Computed values

At the rev-vdW-DF2 level, adsorbed AlI on Mo(110) (remark: this method missed its lab check) shows an adsorption energy (negative values indicate binding) of -3.20 eV and a reaction energy of formation from solid aluminum, gaseous HI and gaseous H₂ of -2.71 eV.